crystal  space group  case  method  remark  result
HfO4Sn  Cmmm  H interstitial (H_{i})  HSE06  -  (+/0) charge transition level above the VBM 4.10 eV; (+/0) charge transition level below the CBM 0.02 eV
AlBaLaTe4(001)  P21/m  Ba-terminated, with Te beneath, from the bulk band edges  HSE06  -  ionization potential (IP) 3.32 eV
Ga4GeSb2Te  I-42m  Mg incorporated on the Ga sublattice (Mg_{Ga})  r2SCAN+rVV10 with HSE06 band edges  -  (0/−) charge transition level above the VBM 0.01 eV; (0/−) charge transition level below the CBM 0.90 eV
aluminum monoselenide  P-6m2  -  r2SCAN+rVV10  -  area-normalized exfoliation energy 14.3 meV Å⁻²; energy of exfoliation 44 meV/atom; monolayer ionization potential 6.07 eV; 1L electron affinity 3.78 eV
magnetoplumbite-type strontium hexagallate  -  vacancy-mediated O self-diffusion, ion charge: -2, path: the easiest  r2SCAN on a learned potential's paths  -  diffusion energy barrier 1.13 eV
Lu2Si2O7  C2/m  neutral Lu vacancy, Lu-rich  r2SCAN  -  unrelaxed defect formation energy 16.82 eV; change in total magnetization 3 Bohr magnetons
N8SiTi7  Fm-3m  single calcium impurity atom  r2SCAN  it replaces Si; with a chemical potential of 0.0 eV for the replaced atom  impurity solution energy relative to its pure element -2.56 eV
Ba2PdS3  Immm  (001) surface, ending in S over Ba  r2SCAN+rVV10  -  specific surface energy 0.42 J/m^2
Ba3InPd3(100)  Cmcm  Ba3InPd3-terminated, with Ba3InPd3 beneath  r2SCAN  -  specific surface energy 0.67 J/m^2
Si6Sr(001)  Cmcm  terminated by half a layer of Sr, with Si beneath  r2SCAN  -  electron work function 2.88 eV
CGaHf2(10-11)  R-3m  Hf-terminated, with C beneath  r2SCAN  -  electron work function 3.47 eV
Al3Ca3NbO14Si2  P321  vacant Al site (Va_{Al}), under the most favorable growth conditions for the defect  r2SCAN with HSE06 band edges  further charges may be stable  defect formation energy of the -3 charge state for EF at the valence band edge 11.89 eV
Ba2Si5N8  Pmn21  Ba vacancy, site 2a at 0 0.12 0  r2SCAN with HSE06 band edges  further charges may be stable  no-phonon line energy for electron trapping by the defect in charge state -1 2.93 eV; dFC (electron capture, initial charge state -1) 0.82 eV; average vibrational quantum for electron capture by a centre of charge -1 76 meV; lower-bound Huang-Rhys factor for capture of an electron by the defect with charge -1 10.8; classical NMP barrier (e⁻ capture, initial charge state -1) 1.37 eV; emission peak energy for radiative electron capture in charge state -1 2.12 eV
RbTi2Br9  P2/c  Se on Br's site, site 2f at 0.5 0.46 0.25  r2SCAN+rVV10 with HSE06 band edges  -  PL FWHM (300 K, hole capture, initial charge -1) 0.42 eV
Hf2N2O  P1  Nb incorporated on the Hf sublattice (Nb_{Hf}), Wyckoff site 1a, x = 0.51, y = 0.0, z = 0.49  r2SCAN with HSE06 band edges  -  number of unpaired electrons per defect of charge +1 0.00; number of unpaired electrons per defect of charge 0 1; number of unpaired electrons per defect of charge -1 0.00
CuLa3O2S3(100)  Pnma  S-terminated, with LaO beneath  r2SCAN  -  displacement of surface sulfur atoms away from the middle of the slab -0.13 Å